crystal; space group; case; functional; result
YWO4; C2/c; -; r2SCAN-L; electronic density of states near the Fermi level (within about 0.4 eV) 0.451 states/eV per atom
Mg2Ac4Ni2O11N; Pm; close pair; DFT (r2SCAN); "net spin magnetization integrated over the cell 2 μ_B; maximum spin magnetic moment on a single atom 0.824 μ_B"